Simulation summary

We ran DFT-r2SCAN on LaMnAs2 (P4/nmm) and found that its ρλ along the worst axis is 186 ×10⁻¹⁶ Ω m².

We ran DFT-r2SCAN on tetragonal LaMg₂InGa (I4mm) and found that its ρλ along the worst axis is 37.9 ×10⁻¹⁶ Ω m².

We ran DFT-r2SCAN on triclinic MoNi₈Ir₂ (P1̄) and found that its ρλ along the worst axis is 15.1 ×10⁻¹⁶ Ω m² and its current spin polarisation P is 2 %.

We ran DFT-r2SCAN on orthorhombic TmPdZn (Pnma) and found that its ρλ along the worst axis is 31.2 ×10⁻¹⁶ Ω m².

We ran DFT-r2SCAN on tetragonal MgIr₅Ga₄ (P4/mmm) and found that its ρλ along the worst axis is 25.0 ×10⁻¹⁶ Ω m².

We ran DFT-r2SCAN on tetragonal La₂Pd₄CuGe₃ (P4̄m2) and found that its ρλ along the worst axis is 21.2 ×10⁻¹⁶ Ω m².

We ran DFT-r2SCAN on tetragonal La₆CuAg (I4/mmm) and found that its ρλ along the worst axis is 111 ×10⁻¹⁶ Ω m².

When monoclinic Sr₄Pd₂Ag₃ (C2/m) is calculated with DFT-r2SCAN, the ρλ along the worst axis is 50.7 ×10⁻¹⁶ Ω m².

When Zr5IrCu4 (P4/mmm) is calculated with DFT-r2SCAN, the ρλ along the worst axis is 112 ×10⁻¹⁶ Ω m².

We ran DFT-r2SCAN on tetragonal CaPd₂Sb₂ (I4/mmm) and found that its ρλ along the worst axis is 18.7 ×10⁻¹⁶ Ω m².

We ran DFT-r2SCAN on monoclinic InGa₃Al (C2/m) and found that its ρλ along the worst axis is 12.4 ×10⁻¹⁶ Ω m².

We ran DFT-r2SCAN on trigonal RuIr₂ (P3̄m1) and found that its ρλ along the worst axis is 5.43 ×10⁻¹⁶ Ω m².

We ran DFT-r2SCAN on orthorhombic Mg₃Zn₁₁ (Immm) and found that its ρλ along the worst axis is 11.0 ×10⁻¹⁶ Ω m².

We ran DFT-r2SCAN on tetragonal CoPd₆Cu (P4/mmm) and found that its ρλ along the worst axis is 9.04 ×10⁻¹⁶ Ω m² and its current spin polarisation P is 29 %.

We ran DFT-r2SCAN on Ca3Au8Bi (P3m1) and found that its ρλ along the worst axis is 30.3 ×10⁻¹⁶ Ω m².

When hexagonal Zr₆CrSn₂ (P6̄2m) is calculated with DFT-r2SCAN, the ρλ along the worst axis is 52.5 ×10⁻¹⁶ Ω m².

When rhombohedral Au₂GaGe (R3m) is calculated with DFT-r2SCAN, the ρλ along the worst axis is 9.92 ×10⁻¹⁶ Ω m².

When orthorhombic Ag₈Ga₂Sn (Imm2) is calculated with DFT-r2SCAN, the ρλ along the worst axis is 18.2 ×10⁻¹⁶ Ω m².

We ran DFT-r2SCAN on trigonal Hf₂NbC₃ (P3̄m1) and found that its ρλ along the worst axis is 15.3 ×10⁻¹⁶ Ω m².

We ran DFT-r2SCAN on PrAuGe (P63mc) and found that its ρλ along the worst axis is 86.4 ×10⁻¹⁶ Ω m².

We ran DFT-r2SCAN on orthorhombic YbRhCu (Imma) and found that its ρλ along the worst axis is 15.0 ×10⁻¹⁶ Ω m².

When tetragonal NiPt₄Zn₅ (P4/mmm) is calculated with DFT-r2SCAN, the ρλ along the worst axis is 12.2 ×10⁻¹⁶ Ω m².

We ran DFT-r2SCAN on trigonal Ni₂ZnAl₂ (P3̄m1) and found that its ρλ along the worst axis is 12.4 ×10⁻¹⁶ Ω m².

When tetragonal VRhPdAu (P4mm) is calculated with DFT-r2SCAN, the ρλ along the worst axis is 25.8 ×10⁻¹⁶ Ω m².